When Ni3GaGe3 (nickel gallium germanide) in R-3 is calculated with r2SCAN meta-GGA, the interband part of Im ε(ω) at a photon energy of 0.5 eV is 30, the interband part of Im ε(ω) at a photon energy of 0.75 eV is 24, the interband part of Im ε(ω) at a photon energy of 1 eV is 24, the interband part of Im ε(ω) at a photon energy of 1.25 eV is 23, the interband part of Im ε(ω) at a photon energy of 1.5 eV is 24 and the interband part of Im ε(ω) at a photon energy of 2 eV is 21.

We ran r2SCAN meta-GGA on Ti3GeN2 in P6_3/mmc and found that its Ti 3d PDOS at E_F (states/eV/Ti atom) is 0.69, its Ge 4s PDOS at E_F (states/eV/Ge atom) is 0.040, its Ge 4p PDOS at E_F (states/eV/Ge atom) is 0.18 and its N 2p PDOS at E_F (states/eV/N atom) is 0.088.

When ZnNiGe2O6 in C2/c is calculated with r2SCAN+U, the bulk modulus B_0 is 125 GPa.

When RhTaO4 (rhodium tantalum oxide) in Cmmm is calculated with r2SCAN meta-GGA, the cohesive energy E_c including the spin-orbit interaction is 6.17 eV/atom.

We ran r2SCAN+rVV10 on SrGe5Br12 in C2/m and found that its m_e*[010] is 0.33 m_e and its a-axis electron effective mass is 0.33 m_e.

We ran r2SCAN meta-GGA on Sc6O2N in R-3 and found that its logarithmic derivative of the magnetic moment with respect to volume is -0.09 and its hydrostatic bulk modulus is 108 GPa.

We ran r2SCAN meta-GGA on the Fe-Co-Ir compound Fe3Co4Ir in P4/mmm and found that its real permittivity ε′ at 633 nm is -3.2 and its imaginary part of the dielectric function at 633 nm is 23.

When Zr6Al2P in P-62m is calculated with r2SCAN meta-GGA, the Zr 4d PDOS per atom integrated over occupied states is 3.1, the band center ε_4d − E_F of occupied Zr states is -1.32 eV, the Al 3p PDOS per atom integrated over occupied states is 2.4, the band center ε_3p − E_F of occupied Al states is -1.65 eV, the P 3p PDOS per atom integrated over occupied states is 3.7 and the band center ε_3p − E_F of occupied P states is -3.96 eV.

We ran r2SCAN meta-GGA on the Mn-Au-Zn compound MnAuZn4 in P6/mmm and found that its reflection dip wavelength λ_dip is 630 nm and its reflectivity at the dip wavelength is 59 %.

We ran r2SCAN meta-GGA on the La-Ru-Cu compound La2RuCu in Amm2 and found that its mean net atomic charge of La from Bader analysis is 1.17 e, its mean net atomic charge of Ru from Bader analysis is -1.41 e and its mean net atomic charge of Cu from Bader analysis is -0.94 e.

We ran r2SCAN+rVV10 on K2InSn2Cl7 (potassium indium tin chloride) in Imm2 and found that its zz component of the K electric-field-gradient tensor in its principal axis system is 1.59 ×10²¹ V/m², its asymmetry parameter of the electric field gradient at K is 0.46, its absolute value of the nuclear quadrupole coupling constant of potassium is 2.33 MHz, its highest K NQR frequency is 1.20 MHz, its zz component of the In electric-field-gradient tensor in its principal axis system is -1.14 ×10²¹ V/m² and its asymmetry parameter of the electric field gradient at In is 0.64.

We ran r2SCAN meta-GGA on PrTiGe (praseodymium titanium germanide) in P4/nmm and found that its Ge 4p PDOS per atom integrated over occupied states is 3.2 and its band center ε_4p − E_F of occupied Ge states is -2.14 eV.

When Dy3AlC (dysprosium aluminum carbide) in Pm-3m is calculated with r2SCAN meta-GGA, the bulk modulus B_0 is 84 GPa.

When Mn3RhAs4 (manganese rhodium arsenide) in P2/m is calculated with r2SCAN meta-GGA, the Mn 3d PDOS at E_F (states/eV/Mn atom) is 0.28, the Rh 4d PDOS at E_F (states/eV/Rh atom) is 0.34, the As 4s PDOS at E_F (states/eV/As atom) is 0.032 and the As 4p PDOS at E_F (states/eV/As atom) is 0.31.

When MnSb4O12 in P1 is calculated with r2SCAN+U, the maximum spin moment within an atomic sphere is 2.56 μ_B.

When Sc2Hf2Ir3 in R-3m is calculated with r2SCAN meta-GGA, the DOS(E_F) (with SOC) is 0.31 per eV per atom and the cohesive energy E_c including the spin-orbit interaction is 6.63 eV/atom.

We ran r2SCAN meta-GGA on MgAlO(AsO4) in C2/c and found that its O 2p PDOS per atom integrated over occupied states is 5.1 and its mean energy of the filled oxygen 2p states measured from the valence band edge is -3.30 eV.

We ran r2SCAN meta-GGA on the Ti-Ag-Al compound TiAgAl in Imma and found that its zz component of the Al electric-field-gradient tensor in its principal axis system is -0.35 ×10²¹ V/m², its asymmetry parameter of the electric field gradient at Al is 0.23, its absolute value of the nuclear quadrupole coupling constant of aluminum is 1.25 MHz and its highest Al NQR frequency is 0.370 MHz.

We ran r2SCAN meta-GGA on the Sc-Zr-Pt-Cu compound ScZrPtCu in F-43m and found that its reflection dip wavelength λ_dip is 420 nm and its reflectivity at the dip wavelength is 28 %.

When Sr2CuRhO6 in I4/m is calculated with r2SCAN meta-GGA, the mean net atomic charge of Sr from Bader analysis is 1.64 e, the mean net atomic charge of Cu from Bader analysis is 1.36 e, the mean net atomic charge of Rh from Bader analysis is 1.87 e and the mean net atomic charge of O from Bader analysis is -1.08 e.

When spinel ZnSc2S4 is calculated with r2SCAN meta-GGA, the mean net atomic charge of Zn from Bader analysis is 1.02 e, the mean net atomic charge of Sc from Bader analysis is 1.88 e and the mean net atomic charge of S from Bader analysis is -1.20 e.

When BaSrAg2S2F2 in P4mm is calculated with r2SCAN meta-GGA, the average electron effective mass is 0.42 m_e.

We ran r2SCAN+U on CaAgCu2F8 (calcium silver copper fluoride) in I-4 and found that its magnetization is 0.076 T.

We ran HSE06 hybrid DFT on PtO2(O2) in C2/m and found that its calculated min. direct gap is 3.46 eV and its calculated band-gap energy (incl. SOC) is 3.43 eV.